[r²SCAN] GaPt2SbTi2 (I-42d), at 300 K: lattice thermal conductivity along the a axis within a single 100 nm grain = 6.9 W/(m K), intragrain lattice thermal conductivity along b for a grain size of 100 nm = 6.9 W/(m K), κ_L ∥ c (within one 100 nm grain) = 6.4 W/(m K)
[r²SCAN] Na2O7TeU (Ama2), at 300 K: lattice thermal conductivity along the a axis within a single 100 nm grain = 1.6 W/(m K), intragrain lattice thermal conductivity along b for a grain size of 100 nm = 1.2 W/(m K), κ_L ∥ c (within one 100 nm grain) = 0.92 W/(m K)
[r²SCAN] Ir2S3 (Pbcn), at 600 K: lattice thermal conductivity along the a axis within a single 100 nm grain = 6.0 W/(m K), intragrain lattice thermal conductivity along b for a grain size of 100 nm = 8.2 W/(m K), κ_L ∥ c (within one 100 nm grain) = 8.2 W/(m K)
[r²SCAN] BaClO3V (Pnma), at 600 K: lattice thermal conductivity along the a axis within a single 100 nm grain = 0.81 W/(m K), intragrain lattice thermal conductivity along b for a grain size of 100 nm = 2.6 W/(m K), κ_L ∥ c (within one 100 nm grain) = 0.63 W/(m K)
[r²SCAN] N2NiSr2 (I4/mmm), at 300 K: lattice thermal conductivity along the a axis within a single 100 nm grain = 6.0 W/(m K), intragrain lattice thermal conductivity along b for a grain size of 100 nm = 6.0 W/(m K), κ_L ∥ c (within one 100 nm grain) = 7.0 W/(m K)
[r²SCAN] GaO6SbZn2 (R3), at 300 K: lattice thermal conductivity along the a axis within a single 100 nm grain = 4.3 W/(m K), intragrain lattice thermal conductivity along b for a grain size of 100 nm = 4.3 W/(m K), κ_L ∥ c (within one 100 nm grain) = 4.2 W/(m K)
[r2SCAN+rVV10] CaSSeSr (R3m), at 600 K: lattice thermal conductivity along the a axis within a single 100 nm grain = 2.8 W/(m K), intragrain lattice thermal conductivity along b for a grain size of 100 nm = 2.8 W/(m K), κ_L ∥ c (within one 100 nm grain) = 2.4 W/(m K)
[r2SCAN+U] GeO6V2 (P-1), at 300 K: lattice thermal conductivity along the a axis within a single 100 nm grain = 15 W/(m K), intragrain lattice thermal conductivity along b for a grain size of 100 nm = 5.7 W/(m K), κ_L ∥ c (within one 100 nm grain) = 6.6 W/(m K)
[r2SCAN+rVV10] AgGaSe4Si (I-4), at 300 K: lattice thermal conductivity along the a axis within a single 100 nm grain = 1.2 W/(m K), intragrain lattice thermal conductivity along b for a grain size of 100 nm = 1.2 W/(m K), κ_L ∥ c (within one 100 nm grain) = 1.4 W/(m K)
[r2SCAN+rVV10] Ca3SbP (Pmmn), at 300 K: lattice thermal conductivity along the a axis within a single 100 nm grain = 1.3 W/(m K), intragrain lattice thermal conductivity along b for a grain size of 100 nm = 1.4 W/(m K), κ_L ∥ c (within one 100 nm grain) = 0.81 W/(m K)
[r²SCAN] mullite-type AlBO4Pb, at 600 K: lattice thermal conductivity along the a axis within a single 100 nm grain = 1.8 W/(m K), intragrain lattice thermal conductivity along b for a grain size of 100 nm = 3.0 W/(m K), κ_L ∥ c (within one 100 nm grain) = 2.2 W/(m K)
[r²SCAN] BaO8PtV2 (P-3), at 600 K: lattice thermal conductivity along the a axis within a single 100 nm grain = 1.4 W/(m K), intragrain lattice thermal conductivity along b for a grain size of 100 nm = 1.4 W/(m K), κ_L ∥ c (within one 100 nm grain) = 1.1 W/(m K)
[r²SCAN] Ca2NbWN5 (Cmc21), at 300 K: lattice thermal conductivity along the a axis within a single 100 nm grain = 7.2 W/(m K), intragrain lattice thermal conductivity along b for a grain size of 100 nm = 1.7 W/(m K), κ_L ∥ c (within one 100 nm grain) = 2.1 W/(m K)
[r²SCAN] BeP2 (P21/c), at 300 K: lattice thermal conductivity along the a axis within a single 100 nm grain = 14 W/(m K), intragrain lattice thermal conductivity along b for a grain size of 100 nm = 18 W/(m K), κ_L ∥ c (within one 100 nm grain) = 30 W/(m K)
[r2SCAN+rVV10] AlBaGaS4 (P4/nbm), at 300 K: lattice thermal conductivity along the a axis within a single 100 nm grain = 1.7 W/(m K), intragrain lattice thermal conductivity along b for a grain size of 100 nm = 1.7 W/(m K), κ_L ∥ c (within one 100 nm grain) = 5.7 W/(m K)
[r²SCAN] As3SbSi2Zn2 (C2), at 600 K: lattice thermal conductivity along the a axis within a single 100 nm grain = 3.5 W/(m K), intragrain lattice thermal conductivity along b for a grain size of 100 nm = 3.9 W/(m K), κ_L ∥ c (within one 100 nm grain) = 4.0 W/(m K)
[r²SCAN] olivine-type ErGeNaO4, at 300 K: lattice thermal conductivity along the a axis within a single 100 nm grain = 2.6 W/(m K), intragrain lattice thermal conductivity along b for a grain size of 100 nm = 4.1 W/(m K), κ_L ∥ c (within one 100 nm grain) = 2.9 W/(m K)
[r²SCAN] BaCa2V2O8 (R-3), at 600 K: lattice thermal conductivity along the a axis within a single 100 nm grain = 1.3 W/(m K), intragrain lattice thermal conductivity along b for a grain size of 100 nm = 1.3 W/(m K), κ_L ∥ c (within one 100 nm grain) = 1.5 W/(m K)
[r²SCAN] EuKS4Si (P21), at 300 K: lattice thermal conductivity along the a axis within a single 100 nm grain = 0.81 W/(m K), intragrain lattice thermal conductivity along b for a grain size of 100 nm = 0.64 W/(m K), κ_L ∥ c (within one 100 nm grain) = 0.37 W/(m K)
[r2SCAN+rVV10] Al2Se3TeZn (P1), at 600 K: lattice thermal conductivity along the a axis within a single 100 nm grain = 2.4 W/(m K), intragrain lattice thermal conductivity along b for a grain size of 100 nm = 2.3 W/(m K), κ_L ∥ c (within one 100 nm grain) = 2.7 W/(m K)
[r²SCAN] MgO8S2Sr (R-3), at 300 K: lattice thermal conductivity along the a axis within a single 100 nm grain = 2.1 W/(m K), intragrain lattice thermal conductivity along b for a grain size of 100 nm = 2.1 W/(m K), κ_L ∥ c (within one 100 nm grain) = 1.3 W/(m K)
[r2SCAN+rVV10] Ge2P2Sr (R-3m), at 600 K: lattice thermal conductivity along the a axis within a single 100 nm grain = 2.9 W/(m K), intragrain lattice thermal conductivity along b for a grain size of 100 nm = 2.9 W/(m K), κ_L ∥ c (within one 100 nm grain) = 1.3 W/(m K)
[r2SCAN+U] Ni2O7PV (Cm), at 300 K: lattice thermal conductivity along the a axis within a single 100 nm grain = 2.8 W/(m K), intragrain lattice thermal conductivity along b for a grain size of 100 nm = 2.6 W/(m K), κ_L ∥ c (within one 100 nm grain) = 2.9 W/(m K)
[r2SCAN+rVV10] K3Bi3HfSe8 (R-3m), at 300 K: lattice thermal conductivity along the a axis within a single 100 nm grain = 1.3 W/(m K), intragrain lattice thermal conductivity along b for a grain size of 100 nm = 1.3 W/(m K), κ_L ∥ c (within one 100 nm grain) = 0.75 W/(m K)
[r²SCAN] CuMnS4Zr (Imma), at 300 K (remark: metallic, and in good metals electrons carry most of the heat; the lattice part leaves out scattering by electrons, so may be too high): lattice thermal conductivity along the a axis within a single 100 nm grain = 2.4 W/(m K), intragrain lattice thermal conductivity along b for a grain size of 100 nm = 1.9 W/(m K), κ_L ∥ c (within one 100 nm grain) = 1.5 W/(m K)
[r²SCAN] Y6SeO12 (R-3), at 600 K: lattice thermal conductivity along the a axis within a single 100 nm grain = 2.3 W/(m K), intragrain lattice thermal conductivity along b for a grain size of 100 nm = 2.3 W/(m K), κ_L ∥ c (within one 100 nm grain) = 2.7 W/(m K)
[r²SCAN] Al2O6SiZn (C2/c), at 300 K: lattice thermal conductivity along the a axis within a single 100 nm grain = 5.7 W/(m K), intragrain lattice thermal conductivity along b for a grain size of 100 nm = 2.3 W/(m K), κ_L ∥ c (within one 100 nm grain) = 4.0 W/(m K)
[r2SCAN+rVV10] RbCu3Se2 (P-3m1), at 300 K: lattice thermal conductivity along the a axis within a single 100 nm grain = 1.4 W/(m K), intragrain lattice thermal conductivity along b for a grain size of 100 nm = 1.4 W/(m K), κ_L ∥ c (within one 100 nm grain) = 0.95 W/(m K)
[r2SCAN+U+rVV10] MoO2 (R3m), at 300 K: lattice thermal conductivity along the a axis within a single 100 nm grain = 73 W/(m K), intragrain lattice thermal conductivity along b for a grain size of 100 nm = 73 W/(m K), κ_L ∥ c (within one 100 nm grain) = 1.8 W/(m K)
[r2SCAN+U] CrO3V (R-3), at 600 K: lattice thermal conductivity along the a axis within a single 100 nm grain = 9.7 W/(m K), intragrain lattice thermal conductivity along b for a grain size of 100 nm = 9.7 W/(m K), κ_L ∥ c (within one 100 nm grain) = 11 W/(m K)
[r²SCAN] Ba2Cd(BO3)2 (C2/m), at 600 K: lattice thermal conductivity along the a axis within a single 100 nm grain = 1.3 W/(m K), intragrain lattice thermal conductivity along b for a grain size of 100 nm = 1.4 W/(m K), κ_L ∥ c (within one 100 nm grain) = 1.0 W/(m K)
[r²SCAN] rosiaite-type O6PbSb2, at 300 K: lattice thermal conductivity along the a axis within a single 100 nm grain = 5.9 W/(m K), intragrain lattice thermal conductivity along b for a grain size of 100 nm = 5.9 W/(m K), κ_L ∥ c (within one 100 nm grain) = 1.9 W/(m K)